crystal, system, theory, remark, log10 of the relative uptake rate on W(110) versus SiO2 at 250 °C, log10 of the relative uptake rate on W(110) versus SiO2 at 400 °C, log10 of the relative uptake rate on W(110) versus SiO2 at 550 °C
bare W(110) versus amorphous SiO2 with 4.1 OH per nm², "initial uptake of MoCl5 after the inhibitor pentanenitrile (100 Pa; a layer with a one-molecule gap in each cell wherever it stays), precursor at 10 Pa", transition-state theory on optB88-vdW//r2SCAN+rVV10 (no better than guessing on published processes), "r2SCAN+rVV10 missed its lab check on sticking probabilities; first steps on ideal surfaces, not a film's selectivity; one patch of a glass that a learned potential made; the slab has a lower form; this approach missed its lab check on selectivity; uptake on SiO2 may be too low; uptake on W(110) may be too high", 0.0, 0.4, 1.0